Calculated properties

According to ωB97X-D3(BJ), the homogeneous gas-phase protolytic reaction between Sn(CH3O)2Cl2 and CH3OH producing Sn(CH3O)3Cl and HCl has a reaction entropy at 298 K and 1 bar of -15.7 J/(mol K) and a zero-point contribution to the reaction enthalpy of -10.6 kJ/mol.

According to ωB97X-D3(BJ), the gas-phase ligand exchange NiH(tmeda)Cl + BH3 → NiH2(tmeda) + BH2Cl (tmeda: tetramethylethylenediamine) (remark: a ground state's spin is unsure) has a reaction entropy at 298 K and 1 bar of -5.8 J/(mol K) and a zero-point contribution to the reaction enthalpy of 4.4 kJ/mol.

At the ωB97X-D3(BJ) level, the gas-phase protolysis B(CH3)3 + CH3C(O)OH → B(CH3)2(OC(CH3)(O)) + CH4 shows a reaction entropy at 298 K and 1 bar of -25.2 J/(mol K) and a zero-point contribution to the reaction enthalpy of -0.8 kJ/mol.

At the ωB97X-D3(BJ) level, the gas-phase ligand-exchange reaction Co(CH2CHCH2)(CO)3 + AlH(CH3)2 → CoH(CO)3 + Al(CH2CHCH2)(CH3)2 shows a reaction entropy at 298 K and 1 bar of 20.4 J/(mol K) and a zero-point contribution to the reaction enthalpy of -2.3 kJ/mol.

At the ωB97X-D3(BJ) level, the ligand-exchange reaction (cod)Pt(CH3)2 + Zn(C2H5)2 → (cod)Pt(C2H5)(CH3) + Zn(C2H5)(CH3) in the gas phase (cod: 1,5-cyclooctadiene) shows a reaction entropy at 298 K and 1 bar of 0.6 J/(mol K) and a zero-point contribution to the reaction enthalpy of -0.2 kJ/mol.

At the ωB97X-D3(BJ) level, the gas-phase abstraction AlH(CH3)2 + CF3 → Al(CH3)2 + CHF3 shows a reaction entropy at 298 K and 1 bar of -11.1 J/(mol K) and a zero-point contribution to the reaction enthalpy of 15.6 kJ/mol.

According to ωB97X-D3(BJ), the gas-phase reaction of Mo(N(CH3)2)4 with HI to form Mo(N(CH3)2)3I and HN(CH3)2 has a reaction entropy at 298 K and 1 bar of 41.2 J/(mol K) and a zero-point contribution to the reaction enthalpy of 17.4 kJ/mol.

At the ωB97X-D3(BJ) level, the homogeneous gas-phase protolytic reaction between Al(C2H5)3 and HBr producing Al(C2H5)2Br and C2H6 shows a reaction entropy at 298 K and 1 bar of 1.4 J/(mol K) and a zero-point contribution to the reaction enthalpy of 15.6 kJ/mol.

At the ωB97X-D3(BJ) level, the gas-phase protolysis Cu(acac)2 + CH3CH(CH3)OH → Cu(CH3CH(CH3)O)(acac) + Hacac (Hacac: acetylacetone (enol), acac: acetylacetonate) shows a reaction entropy at 298 K and 1 bar of 22.9 J/(mol K) and a zero-point contribution to the reaction enthalpy of -0.6 kJ/mol.

According to ωB97X-D3(BJ), the gas-phase methyl/chloride exchange between (CH3C5H4)Pt(CH3)3 and TiCl4, forming (CH3C5H4)Pt(CH3)2Cl and Ti(CH3)Cl3 has a reaction entropy at 298 K and 1 bar of 15.1 J/(mol K) and a zero-point contribution to the reaction enthalpy of -4.0 kJ/mol.

According to ωB97X-D3(BJ), the gas-phase protolysis Ir(MeCp)(cod) + N2H4 → Ir(NH2NH)(cod) + MeCpH (MeCpH: 1-methylcyclopentadiene, cod: 1,5-cyclooctadiene) has a reaction entropy at 298 K and 1 bar of 23.7 J/(mol K) and a zero-point contribution to the reaction enthalpy of -4.2 kJ/mol.

According to ωB97X-D3(BJ), the gas-phase ligand-exchange reaction TaI5 + TiCl4 → TaClI4 + TiCl3I has a reaction entropy at 298 K and 1 bar of 19.8 J/(mol K) and a zero-point contribution to the reaction enthalpy of 0.1 kJ/mol.

According to ωB97X-D3(BJ), the gas-phase protolysis TaBr5 + CH3OH → Ta(CH3O)Br4 + HBr has a reaction entropy at 298 K and 1 bar of 0.1 J/(mol K).

At the ωB97X-D3(BJ) level, the gas-phase ligand-exchange reaction SiH(CH2CH3)(CH3)2 + Zn(C2H5)2 → SiH(CH2CH3)2(CH3) + Zn(C2H5)(CH3) shows a reaction entropy at 298 K and 1 bar of -0.5 J/(mol K) and a zero-point contribution to the reaction enthalpy of -0.4 kJ/mol.

At the ωB97X-D3(BJ) level, the gas-phase reaction Ta(N(CH3)2)5 + CH3 → Ta(CH3NCH2)(N(CH3)2)4 + CH4 shows a reaction entropy at 298 K and 1 bar of 6.4 J/(mol K) and a zero-point contribution to the reaction enthalpy of 3.0 kJ/mol.

According to ωB97X-D3(BJ), the gas-phase protolysis Mo((CH3)3CN)2(N(CH3)2)2 + N2H4 → Mo((CH3)3CN)2(N(CH3)2)(NH2NH) + HN(CH3)2 has a reaction entropy at 298 K and 1 bar of 3.5 J/(mol K) and a zero-point contribution to the reaction enthalpy of 1.6 kJ/mol.

At the ωB97X-D3(BJ) level, the gas-phase ligand exchange Pt(CH3)3Cp + AlCl3 → Pt(CH3)2CpCl + Al(CH3)Cl2 shows a reaction entropy at 298 K and 1 bar of 6.2 J/(mol K) and a zero-point contribution to the reaction enthalpy of -2.4 kJ/mol.

At the ωB97X-D3(BJ) level, the gas-phase protolysis AlCl3 + CH3C(O)OH → Al(CH3C(O)O)Cl2 + HCl shows a reaction entropy at 298 K and 1 bar of -30.2 J/(mol K) and a zero-point contribution to the reaction enthalpy of -10.3 kJ/mol.

At the ωB97X-D3(BJ) level, the gas-phase ligand-exchange reaction Ir(CH2CHCH2)(CO)3 + Zn(C2H5)2 → Ir(C2H5)(CO)3 + Zn(CH2CHCH2)(C2H5) shows a reaction entropy at 298 K and 1 bar of 37.4 J/(mol K) and a zero-point contribution to the reaction enthalpy of -2.8 kJ/mol.

At the ωB97X-D3(BJ) level, the homogeneous gas-phase protolytic reaction between RuClF(CO)3 and HF producing RuF2(CO)3 and HCl shows a reaction entropy at 298 K and 1 bar of -2.6 J/(mol K) and a zero-point contribution to the reaction enthalpy of -4.1 kJ/mol.

At the ωB97X-D3(BJ) level, the gas-phase ligand-exchange reaction AlH(C2H5)(CH3) + Zn(C2H5)2 → AlH(C2H5)2 + Zn(C2H5)(CH3) shows a reaction entropy at 298 K and 1 bar of -6.2 J/(mol K) and a zero-point contribution to the reaction enthalpy of -0.1 kJ/mol.

At the ωB97X-D3(BJ) level, the gas-phase protolysis Ru(OH)Cl3 + H2O → Ru(OH)2Cl2 + HCl shows a reaction entropy at 298 K and 1 bar of -16.1 J/(mol K) and a zero-point contribution to the reaction enthalpy of -1.7 kJ/mol.

At the ωB97X-D3(BJ) level, the gas-phase abstraction Ru(cod)(CO)3 + CH3 → Ru(cyclo[CH2CH2CHCHCH2CHCHCH])(CO)3 + CH4 (cod: 1,5-cyclooctadiene) shows a reaction entropy at 298 K and 1 bar of -0.1 J/(mol K) and a zero-point contribution to the reaction enthalpy of 3.4 kJ/mol.